Calculated properties

| Compound | Symmetry | Functional | Remark | Magnetic moment [μ_B/atom] |
|---|---|---|---|---|
| Mn2LaCaSi2 | #99 | DFT (r2SCAN) | - | 0.00 |
| VRbI3 | #194 | r2SCAN+rVV10 | - | 0.00 |
| CoY6Te2 | #38 | DFT (r2SCAN) | - | 0.00 |
| Lu5Se4 | #166 | DFT (r2SCAN) | - | 0.04 |
| Co2SrH6 | #162 | DFT (r2SCAN) | the magnetic order is undecided | 0.00 |
| Cd2CrVO6 | P21/c | DFT (r2SCAN) | - | 0.00 |
| Mo3W2TaP2 | #23 | DFT (r2SCAN) | - | 0.00 |
| Bi2LaLi2K | #164 | DFT (r2SCAN) | - | 0.00 |
| TiFeF6 | #148 | r2SCAN+rVV10 | - | 0.50 |
| MnThH8 | #38 | DFT (r2SCAN) | - | 0.09 |
| Bi3Rh8Mg3Y2 | #123 | DFT (r2SCAN) | - | 0.00 |
| Ni8O9 | #139 | r2SCAN+U | the magnetic order is undecided | 0.14 |